First-principles data

compound & case & functional & remark & mean ICOHP of the intact back bonds to Ge before the modification (surface Ge bonded to 3 O of the added atoms) [eV] & mean ICOHP of the intact back bonds to Ge after the modification (surface Ge bonded to 3 O of the added atoms) [eV] \\
\hline
Ge(111) with 1 ML on-top Cl (one per top Ge) and 21.7 O/nm² adsorbed & 1.25 nm² supercell & r2SCAN+rVV10 & a rebuilt layer, which a real surface needn't reach; from a provisional projection & -5.25 & -5.50 \\